Simulation summary

r²SCAN gives intergranular sulfur diffusion along the Σ3(111)[1-10] symmetrical tilt boundary in fcc iridium (remark: this method missed its lab check; the defect probably lies lower away from the boundary) a segregation energy from its most stable site in bulk Ir (negative if bound) of -0.21 eV.